{"formula": "Al7 As5 Bi3 In1", "sg": "R3m", "xc": "PET-OMat-S+D3(BJ) (machine-learned potential)", "bulk modulus [GPa]": 56}
{"formula": "Cd1 Ga1 Zr6", "sg": "Pm-3", "xc": "PBEsol", "bulk modulus [GPa]": 109}
{"formula": "Sn1 Ti1 Zr1", "sg": "P4/nmm", "xc": "PET-MAD-S 1.6 (machine-learned potential)", "bulk modulus [GPa]": 104}
{"formula": "Pd2 Tl3", "sg": "P-3m1", "xc": "MACE-MPA-0 (machine-learned potential)", "bulk modulus [GPa]": 54}